## bromellite (BeO), Nb incorporated on the Be sublattice
DD-RSH-CAM results
d$_{NN}$(Nb–O) at q = +3: 1.82 angstrom
Δr(Nb) from the lattice site, q = +3: 0.20 angstrom
d$_{NN}$(Nb–O) at q = +2: 1.84 angstrom
Δr(Nb) from the lattice site, q = +2: 0.26 angstrom
d$_{NN}$(Nb–O) at q = +1: 1.95 angstrom
Δr(Nb) from the lattice site, q = +1: 0.22 angstrom